Computed values

threefold-coordinated As with a dangling bond (bonded to three Ga) near the HfO2/GaAs(110) interface, 1.2 Å into the GaAs from interface 2, the lower (110) face of GaAs against HfO2, total charge 0, reaction: As• + H2O → As-OH + H / r2SCAN (remark: one path at one site in one model; the released atom ends up bonded, not free; an end point may not be fully relaxed; the end is hardly a minimum; more than one step, with one saddle converged; the path dips below its start; only H's modes are counted, with one too many at the saddle; not checked against measurements) / zero-point correction to the forward barrier (with hydrogen) -0.103 eV / zero-point correction to the forward barrier (with deuterium) -0.073 eV / zero-point correction to the reverse barrier (with hydrogen) 0.009 eV / zero-point correction to the reverse barrier (with deuterium) 0.006 eV / zero-point correction to the reaction energy (with hydrogen) -0.112 eV / zero-point correction to the reaction energy (with deuterium) -0.079 eV
near-interface Ga dangling bond with three N back-bonds at Al2O3/Al0.25Ga0.75N(0001), 0.9 Å into the Al0.25Ga0.75N from interface 1, the Ga face, (0001), of Al0.25Ga0.75N against Al2O3, total charge 0, reaction: Ga-H + NH3 → Ga-NH2 + H2 / r2SCAN (remark: one path at one site in one model; an end point may not be fully relaxed; only H's modes are counted; not checked against measurements) / zero-point correction to the forward barrier (with hydrogen) -0.176 eV / zero-point correction to the forward barrier (with deuterium) -0.125 eV / zero-point correction to the reverse barrier (with hydrogen) -0.062 eV / zero-point correction to the reverse barrier (with deuterium) -0.044 eV / zero-point correction to the reaction energy (with hydrogen) -0.114 eV / zero-point correction to the reaction energy (with deuterium) -0.081 eV
threefold-coordinated Si atom bonded to one Ge, one O and one Si near the interface of SiO2 with Si0.5Ge0.5(001) pseudomorphically strained to Si, 0.7 Å into the Si0.5Ge0.5 from interface 2, total charge 0, reaction: Si• + H2O → Si-OH + H / r2SCAN (remark: one path at one site in one model; the released atom ends up bonded, not free; the bonds that change differ from those named; only one step of a longer route, starting from an intermediate; only H's modes are counted; not checked against measurements) / zero-point correction to the forward barrier (with hydrogen) -0.167 eV / zero-point correction to the forward barrier (with deuterium) -0.118 eV / zero-point correction to the reverse barrier (with hydrogen) -0.082 eV / zero-point correction to the reverse barrier (with deuterium) -0.058 eV / zero-point correction to the reaction energy (with hydrogen) -0.085 eV / zero-point correction to the reaction energy (with deuterium) -0.060 eV
a Ge dangling bond (backed by three O) near the interface of nitrided GeO2 on Ge(001), 5.1 Å into the amorphous GeO2 from interface 1, total charge 0, reaction: Ge• + HCl → Ge-Cl + H / r2SCAN (remark: one path at one site in one model; the released atom ends up bonded, not free; only H's modes are counted; not checked against measurements) / zero-point correction to the forward barrier (with hydrogen) -0.158 eV / zero-point correction to the forward barrier (with deuterium) -0.112 eV / zero-point correction to the reverse barrier (with hydrogen) -0.157 eV / zero-point correction to the reverse barrier (with deuterium) -0.111 eV / zero-point correction to the reaction energy (with hydrogen) -0.001 eV / zero-point correction to the reaction energy (with deuterium) 0.000 eV